Computed values

| crystal | symmetry | case | theory | remark | result |
|---|---|---|---|---|---|
| gold (Au) | Fm-3m, cubic | free-standing [100] nanowire (d = 0.47 nm), longitudinal transport at 300 K, 4 atoms per period | r2SCAN | not checked against measurements | ballistic conductance at E − E_F = -0.2 eV 2.95 G₀; ballistic conductance at E − E_F = -0.1 eV 3.00 G₀; ballistic conductance at E − E_F = +0.1 eV 3.00 G₀; ballistic conductance at E − E_F = +0.2 eV 3.04 G₀ |
| SiO2 on Si0.75Ge0.25(001) pseudomorphic to Si | - | Si dangling bond (backed by two Si and one Ge, a centre of the Pb family) near the interface, 0.9 Å into the Si0.75Ge0.25 from interface 1, total charge -1, reaction: Si-H → H in one of that atom's back bonds | HISS + transition-state theory with a kT/h prefactor | one path at one site in one model; a carrier stays in the bands, so the reacting atoms have another charge; the same calculation in HSE06 missed its lab check | log10 of the ZPE-corrected forward rate constant in s⁻¹ at 125 °C -11.9; log10 of the ZPE-corrected forward rate constant in s⁻¹ at 400 °C -1.5 |